Within r2SCAN, Ta3V2Os3 (C2) is found to have a calculated bandgap energy of 0.00 eV.
Within r2SCAN, wurtz-stannite Cu2CdSiSe4 is found to have a calculated bandgap energy of 0.80 eV.
Within r2SCAN+rVV10, PtTaTe5 (Cmcm) is found to have a calculated bandgap energy of 0.00 eV.
Within r2SCAN+rVV10, trigonal Cs3Ge2Cl9 (#156) is found to have a density of 3.48 g/cm3, a formation energy with respect to competing phases of -3 meV per atom and a crystal binding energy relative to isolated atoms of 3.29 eV/atom.